Compound; Space group; Functional; Remark; Formation energy referenced to the Cm phases of Hg3Zn3Se4Te2 and Hg3Zn3S4Te2 [meV/atom]
Hg3Zn3Se3STe2; Cm; DFT-HSE06; doubtful: it includes the strain energy of another functional's geometry; -3.300